DFT results

ordered Mg₀.₂₅Zn₀.₇₅S (space group P4̄3m, #215) by AMSET without the carriers' screening of phonons (r²SCAN's bands fitted to HSE06's, with spin-orbit coupling) → relative contribution of polar optical phonons to electron scattering in the pure crystal at 600 K 96 %, ratio of the maximum n-type power factor along the best axis to the worst-axis power factor at the same carrier concentration (AMSET, 600 K) 1.0, (S²σ)_max along the best-performing axis (n-type, T = 600 K, AMSET) 3.3 μW/(cm K²), electrical conductivity σ calculated with AMSET for 10¹⁹ cm⁻³ electron doping at 600 K 79 S/cm, AMSET carrier mobility at an n-type doping level of 10¹⁹ cm⁻³ and T = 600 K 49 cm² V⁻¹ s⁻¹
chalcopyrite CuGaTe₂ (space group I4̄2d, #122), temperature: 600, carriers: electrons, doping: 19 by r2SCAN → relative contribution of polar optical phonons to electron scattering in the pure crystal at 600 K 76 %, electron POP scattering rate at 600 K (undoped crystal) 22.3 per ps, electrical conductivity σ calculated with AMSET for 10¹⁹ cm⁻³ electron doping at 600 K 250 S/cm, CBM deformation potential E_def 7.0 eV, ion-clamped dielectric constant passed to AMSET 11.5
Ag1 Al1 S1 Se1 (space group Cc, #9) by AMSET without the carriers' screening of phonons (r²SCAN's bands fitted to HSE06's, with spin-orbit coupling) → relative contribution of polar optical phonons to electron scattering in the pure crystal at 600 K 91 %, ratio of the maximum n-type power factor along the best axis to the worst-axis power factor at the same carrier concentration (AMSET, 600 K) 1.0, (S²σ)_max along the best-performing axis (n-type, T = 600 K, AMSET) 4.5 μW/(cm K²), electrical conductivity σ calculated with AMSET for 10¹⁹ cm⁻³ electron doping at 600 K 104 S/cm, AMSET carrier mobility at an n-type doping level of 10¹⁹ cm⁻³ and T = 600 K 65 cm² V⁻¹ s⁻¹
Ge1 Mg2 N4 Si1 (space group Pmn2₁, #31) by AMSET without the carriers' screening of phonons (r²SCAN's bands fitted to HSE06's, with spin-orbit coupling) → relative contribution of polar optical phonons to electron scattering in the pure crystal at 600 K 85 %, ratio of the maximum n-type power factor along the best axis to the worst-axis power factor at the same carrier concentration (AMSET, 600 K) 1.8, (S²σ)_max along the best-performing axis (n-type, T = 600 K, AMSET) 4.1 μW/(cm K²), electrical conductivity σ calculated with AMSET for 10¹⁹ cm⁻³ electron doping at 600 K 67 S/cm, AMSET carrier mobility at an n-type doping level of 10¹⁹ cm⁻³ and T = 600 K 42 cm² V⁻¹ s⁻¹